Simulation summary

With r2SCAN, we obtain for MnCoSb (No. 129) an E_f of -0.17 eV per atom.

With r²SCAN+U, we obtain for LiGaVO4 (C2/c) a magnetization M of 0.00 μB/atom.

Calculations on Tl₂CO₃·H₂O (No. 5) with r2SCAN yield an E_f of -1.13 eV per atom.

Calculations on AgAl5S8 (C2/m) with HSE06 yield a calculated band gap of 0.16 eV.

With r²SCAN+U, we obtain for SrLaFeGeO₆ (No. 8) a magnetization M of 0.00 μB/atom.

Calculations on LaFe₃Si₂ (No. 191) with r2SCAN yield a calculated density of 6.48 g/cm^3, an energy relative to competing phases of 155 meV/atom, an E_coh of 4.84 eV per atom and a DOS at the Fermi level of 0.65 per eV per atom.

With r2SCAN, we obtain for Y₂Al (No. 62) a magnetization M of 0.00 μB/atom.

Calculations on MnCl₂ (No. 2) (element: Mn) with r²SCAN+U+V (U and V by linear response) yield a maximum local magnetic moment (r2SCAN+U+V) of 4.59 μ_B.

With PBE, we obtain for CaBeSbH (No. 156) a calculated smallest direct band-gap energy E_g,dir of 1.79 eV.

With r2SCAN, we obtain for cubic Laves phase EuRh₂ a shear modulus of 48 GPa and a Young's modulus of 128 GPa.

Calculations on Ba₈PbGe₃ (No. 6) with r²SCAN+rVV10 yield a cell volume per atom of 39.6 Å^3/atom.

With r²SCAN+rVV10, we obtain for CsSb2O3Br (Fmm2) a calculated density of 4.65 g/cm^3 and an E_coh of 3.94 eV per atom.

Calculations on Ga₂Hf₅O₁₃ (No. 8) (spin polarization neglected) with PBE yield an E_f of -2.98 eV per atom.

Calculations on Li4Lu3YO8 (P-4m2) with r2SCAN yield an E_f of -3.17 eV per atom.

Calculations on NiRu₃Os₂Ir₂ (No. 65) with PBE yield a calculated density of 16.97 g/cm^3, an energy relative to competing phases of 109 meV/atom, an E_coh of 6.99 eV per atom and a DOS at the Fermi level of 1.10 per eV per atom.

With HSE06, we obtain for KBaP (No. 216) a calculated band gap of 1.76 eV.